Computed values

Crystal  Case  Theory  Remark  Result
decomposition of surface-bound CH2C(C)CH2 to surface-bound CH2CC and CH2 on aluminum-terminated Al3Ta(110)  -  RPBE//rev-vdW-DF2  -  activation energy from the adsorbed reactant 1.47 eV
a-In2O3  O atom (bonded to 4 In; 3.49 Å from the defect) (the higher in coupling of 2 such) at interstitial H (charge +1; as a hydroxyl; nearest metals In at 2.4 Å, In at 2.4 Å, In at 2.8 Å, In at 2.9 Å and In at 3.3 Å)  LAK on r2SCAN geometries  such values missed their lab check; a learned potential made the glass  ¹⁷O C_Q -2.13 MHz